(101) face of alpha-cristobalite SiO2 carrying 4.9 hydroxyls per square nanometre as single silanols, O atom (in C2H7O2Si; bonded to O and Si) of the adsorbed product of the step O-SiMe2(NMe2)* + H2O2 → O-SiMe2(OOH)* + HNMe2 (earlier: SiMe2(NMe2)2 binds at O-H and loses NMe2 as HNMe2), adsorbed at an areal density of 0.61/nm² by r²SCAN+rVV10 (remark: the product may have lower forms) => bond length d(O-O) 1.46 Å, d(O–Si) 1.67 Å, vertical offset Δz from the highest non-H atom of the pre-adsorption surface 2.1 Å